DFT results

Compound & Case & Theory & Remark & Result \\
\hline
amorphous indium-zinc oxide (1:5 In:Zn) & O atom (of a hydroxyl; neighbours Zn at 2.00 Å (which has 5 O), Zn at 2.00 Å (4 O), Zn at 2.02 Å (4 O); H at 1.022 Å; 1.02 Å from the defect) at interstitial H (charge +1; as a hydroxyl; nearest metals Zn at 2.4 Å, Zn at 2.4 Å, Zn at 2.4 Å, Zn at 2.5 Å and Zn at 2.5 Å), broadened by 1 eV, energy scale aligned to the experimental peak of ZnO & r²SCAN with a full core hole & such values missed their lab check; a learned potential made the glass & O K-edge onset energy (σ = 0.25 Mb) 533.72 eV; O K-edge XAS centroid (528–548 eV) 539.81 eV; position of the only O K-edge absorption peak 540.1 eV \\
amorphous Ga-Zn oxide (Ga:Zn = 2:1) & O atom (neighbours Ga at 1.85 Å (which has 4 O), Ga at 1.86 Å (4 O), Ga at 1.98 Å (4 O)), defect-free, quenched sample 7, 1 eV broadening, energy scale calibrated to ZnO's measured peak & LAK with a full core hole on r²SCAN geometries & such values missed their lab check; a learned potential made the glass & O K-edge onset energy (σ = 0.25 Mb) 532.87 eV; O K-edge XAS centroid (528–548 eV) 538.70 eV; oxygen K-edge absorption peak energy (1st of 3 peaks) 534.8 eV; O K-edge XAS peak position (peak 2 of 3) 538.6 eV; O K-edge photoabsorption peak location (no. 3 of 3) 545.0 eV \\